Task: estimate the DFT-r2SCAN result for Ni-site Pt in RhNiCu2Al4 [C2] (site fraction 1/4).
Answer: lattice constant a 5.904 Å, lattice constant b 11.74 Å, lattice constant c 2.975 Å, mean distance from the doped site to its 8 nearest neighbours 2.583 Å and change in volume per atom 1.424 %

Q: What does optB88-vdW give for neutral antisite Al on the Ru sublattice in RuCuAl4 [I4/mmm] (24 atoms per supercell, pure elements as reference)?
A: The formation energy is 2.42 eV.

Task: estimate the optB88-vdW result for Cd4ZnHgS6 [Cm].
Answer: hole mass (harmonic mean over directions) 0.280 m_e

Q: What does DFT-r2SCAN give for a neutral C interstitial in Ta3Ge2 [P4/mbm] (calculated in a cell of 30 atoms)?
A: The largest shift of a host atom is 0.320 Å.

Q: What does mBEEF give for the (010) face of Sr2Ag2In [C2/c] (slab thickness = 6.1 Å) (remark: doubtful)?
A: The density of states within about 0.2 eV of the Fermi level is 0.591 states/eV per atom.

Q: What does DFT-HSE06 give for neutral antisite Ag on the Sn sublattice in Ag2CuSnSe4 [I-42m] (32 atoms per supercell, pure elements as reference) (remark: doubtful: it includes the strain energy of another functional's geometry)?
A: The formation energy is 2.92 eV.

Task: estimate the DFT-r2SCAN result for the (100) face of MoNi8 [I4/mmm] (slab thickness = 7.4 Å) (remark: doubtful: it includes the strain energy of another functional's geometry).
Answer: surface energy 2.44 J/m2

Task: estimate the DFT-PBEsol result for a thin film exposing the (11-20) face of PbTe (t ≈ 11 Å, outermost Pb atoms replaced with Hg).
Answer: ionization energy 4.84 eV

Q: What does DFT-r2SCAN give for neutral antisite Sn on the Se sublattice (site 2 of 2) in Sn5GeSe6 [C2/m] (36 atoms per supercell, pure elements as reference) (remark: doubtful)?
A: The formation energy is 1.50 eV.

Task: estimate the HISS result for the (100) surface of Cu7Al3 [C2/m] (12.8 Å film) (remark: doubtful: it includes the strain energy of another functional's geometry).
Answer: surface energy 1.73 J/m2

Q: What does DFT-HSE06 give for Rb3ClBr2 [P-3m1]?
A: The calculated band gap is 5.48 eV.

Q: What does MACE-MPA-0 (machine-learned potential) give for Ta-site Ru in LiBa3Ta2O9 [P-3m1] (site fraction 1/6)?
A: The substitution energy is 6.48 eV.

Q: What does DFT-PBEsol give for the (11-20) face of MnSe [P63/mmc] (slab thickness = 3.8 Å) (remark: not the ground state)?
A: The surface energy is 0.42 J/m2.

Q: What does OFR2 give for a neutral Pd-site vacancy in CoPdSi4 [R-3m] (calculated in a cell of 24 atoms)?
A: The density of states within about 0.4 eV of the Fermi level is 0.286 states/eV per atom.

Task: estimate the DFT (LDA) result for a neutral H interstitial in K2IrF6 [P-3m1] (27 atoms per supercell, pure elements as reference) (remark: doubtful: it includes the strain energy of another functional's geometry).
Answer: formation energy -0.80 eV

Q: What does DFT-r2SCAN give for the (010) face of Ag3GaAl2 [Pmmn] (slab thickness = 8.7 Å)?
A: The density of states within about 0.2 eV of the Fermi level is 0.271 states/eV per atom.

Q: What does DFT-r2SCAN give for Ag-site Sn in γ-CuTi-type TiAg (site fraction 1/16)?
A: The substitution energy is -0.15 eV.

Q: What does DFT-HSE06 give for K-site Ba in Cs2KRhCl6 [Fm-3m] (site fraction 1/4)?
A: The calculated widest gap near the Fermi level is 2.433 eV, the net spin moment of the cell is 1 μB and the largest spin moment on one atom is 0.276 μB.

Task: estimate the DFT-r2SCAN result for La2Au4AgGa3 [C222].
Answer: lattice constant a 6.378 Å, lattice constant b 6.387 Å and lattice constant c 10.47 Å

Task: estimate the r2SCAN+rVV10 result for a neutral Rh-site vacancy in La3Rh2Pt7 [C2/m] (36 atoms per supercell, pure elements as reference).
Answer: formation energy 0.75 eV

Task: estimate the DFT-PBEsol result for a neutral Ge self-interstitial in Ag2FeGeSe4 [Pmn21] (calculated in a cell of 32 atoms).
Answer: calculated gap between filled and empty levels 0.000 eV

Q: What does vdW-DF3-opt1 give for a thin film exposing the (11-20) face of ScPdSi (about 11 Å thick, orientation given in the ordered crystal's axes, with gold in place of the outermost palladium)?
A: The density of states within about 0.2 eV of the Fermi level is 0.647 states/eV per atom.

Task: estimate the DFT-r2SCAN result for Fe-site Au (site 2 of 2) in orthorhombic FeSi2 (site fraction 1/8).
Answer: substitution energy 2.87 eV

Q: What does DFT-PBEsol give for Ta substituting for Sc (site 2 of 2) in MgSc4In3 [Pmma] (1 in 16)?
A: The density of states within about 0.4 eV of the Fermi level is 0.834 states/eV per atom.

Q: What does DFT-r2SCAN give for a neutral K-site vacancy (6-fold site) in K4CdCl6 [R-3c] (calculated in a cell of 44 atoms)?
A: The net spin moment of the cell is 1 μB and the largest spin moment on one atom is 0.060 μB.

Q: What does DFT-PBEsol give for the (100) face of BeHgS2 [Pna21] (slab thickness = 16.0 Å)?
A: The ionization energy is 6.04 eV.

Q: What does DFT-HSE06 give for the (001) face of Cu2ZrS3 [C2/m] (slab thickness = 6.4 Å)?
A: The mean distance to the nearest neighbour is 2.336 Å, the distance between the film's outermost nuclei is 5.177 Å and the shortest distance between two atoms is 2.292 Å.

Task: estimate the DFT-r2SCAN result for Cd substituting for Mg in MgMoRh2 [P4/mmm] (1 in 8).
Answer: substitution energy 0.57 eV

Task: estimate the SOGGA11 result for a neutral Zr-site vacancy (next to 12 Zr) in Zr6AuAg [I4/mmm] (calculated in a cell of 32 atoms).
Answer: density of states within about 0.4 eV of the Fermi level 0.989 states/eV per atom

Task: estimate the DFT-PBEsol result for HfNbWC3 [P3m1].
Answer: elastic constant C33 540.9 GPa, elastic constant C44 249.2 GPa, Poisson's ratio (Hill average) 0.232, longitudinal speed of sound in a polycrystal 6.954 km/s, transverse speed of sound in a polycrystal 4.106 km/s and elastic Debye temperature 607.7 K

Q: What does DFT-r2SCAN give for C-site N (site 2 of 2) in Ti4GaC3 MAX phase (16.7% N substitution)?
A: The density of states within about 0.4 eV of the Fermi level is 0.306 states/eV per atom.

Task: estimate the optB86b-vdW result for a thin film exposing the (010) face of IrAsTe (t ≈ 12 Å, outermost Te atoms replaced with Se).
Answer: calculated band gap 0.71 eV